Computed values

formula  symmetry  system  theory  result
Ti₂Ru₃RhAl₂  I4̄m2, #119  -  PBE  a-axis length 4.293 Å; c-axis length 12.21 Å
GeSi₄  Cm, #8  -  PBE  a-axis length 6.773 Å; b-axis length 3.911 Å; c-axis length 16.11 Å
CeOs4P12  Im-3  Si substituting for P, 1 in 24  LDA  a-axis length 8.043 Å; average nearest-neighbor distance at the 4-coordinate dopant site 2.367 Å; lattice volume change on a per-atom basis 0.302 %
Ti₃NbAl₂C₂  P3m1, #156  -  PBE  a-axis length 3.070 Å; c-axis length 13.85 Å
In₂Al₅AsSb₆  P1, #1  -  PBEsol  a-axis length 4.379 Å; b-axis length 9.761 Å; c-axis length 10.70 Å
In₅AlP₆  P4̄m2, #115  -  PBEsol  a-axis length 4.110 Å; c-axis length 17.40 Å
InCu₃O₂  R3̄m, #166  point defect Zn_{Cu}, 1/12 substitution  PBE  a-axis length 5.951 Å; c-axis length 9.719 Å; average nearest-neighbor distance at the 2-coordinate dopant site 1.993 Å; lattice volume change on a per-atom basis -0.452 %
Se  Pm3̄m, #221  point defect S_{Se}, 1/64 substitution  r²SCAN  a-axis length 2.811 Å; average nearest-neighbor distance at the 6-coordinate dopant site 2.773 Å; lattice volume change on a per-atom basis -0.346 %